Simulation summary

At the r2SCAN level, rhenium in place of an palladium atom in amorphous Pd80Si20 (arithmetic mean over sites) (remark: not checked against measurements; a learned potential made the glass; some hops differ from the host atom's; only 1 site gave a value; sites were chosen for an easy hop of the host's atom) shows a solute–vacancy binding energy for an adjacent Pd vacancy (positive = attraction) of -0.27 eV.